With PBE+D3, we obtain for a two-dimensional (2D) nanosheet of trigonal copper indium selenophosphate in P-31c (1 layer) an ionization energy of 4.99 eV.

With HSE06@PBE, we obtain for a sheet of Bi2Te3 in R-3m (3 layers) an ionization energy of 5.02 eV. Experiment gives Bi2Te3 (R-3m) an ionisation energy of 5.3 eV (photoemission threshold).

With HSE06@PBE, we obtain for β-silicon nitride(0001) surface (4.4 Å film) an ionization energy of 6.76 eV.

With LAK, we obtain for trigonal magnesium phosphide(11-20) surface in P-3m1 (12.4 Å film) an ionization energy of 4.55 eV.